We ran DFT (r2SCAN) on Y4Ni2Ru [C2/m] and found that its states at the Fermi level per eV per atom of its element (Y 4d) is 0.73, its states at the Fermi level per eV per atom of its element (Ni 3d) is 0.33 and its states at the Fermi level per eV per atom of its element (Ru 4d) is 0.20. When tetragonal ZrVSn [P4/nmm, #129] is calculated with DFT (r2SCAN), the states at the Fermi level per eV per atom of its element (Zr 4d) is 0.61, the states at the Fermi level per eV per atom of its element (V 3d) is 0.72, the states at the Fermi level per eV per atom of its element (Sn 5s) is 0.004 and the states at the Fermi level per eV per atom of its element (Sn 5p) is 0.11. We ran DFT (r2SCAN) on tetragonal YAu₄Zn₂ [I4/mmm, #139] and found that its states at the Fermi level per eV per atom of its element (Y 4d) is 0.89, its states at the Fermi level per eV per atom of its element (Au 5d) is 0.066 and its states at the Fermi level per eV per atom of its element (Zn 3d) is 0.006. When La9Ru2Ir4 [P-3c1] is calculated with DFT (r2SCAN), the states at the Fermi level per eV per atom of its element (La 5d) is 0.50, the states at the Fermi level per eV per atom of its element (La 4f) is 0.050, the states at the Fermi level per eV per atom of its element (Ru 4d) is 0.27 and the states at the Fermi level per eV per atom of its element (Ir 5d) is 0.14.